Computed values

Compound, Space group, Method, Result
lutetium zirconium carbide (Lu6Zr21C26), R-3m, r²SCAN, formation energy -0.84 eV/atom
CdZn3Sn4N8, P1, "the study of doping limits (r²SCAN+rVV10, against HSE06's band edges)", n-type doping limit below the conduction-band bottom -1.42 eV; p-type doping limit above the valence-band top 1.46 eV
Bi14GeTcAs8S12, P3m1, r²SCAN+rVV10, volume 25.8 Å³/atom
nickel platinum phosphide (NiPtP4), P-1, r²SCAN+D4, volume 15.6 Å³/atom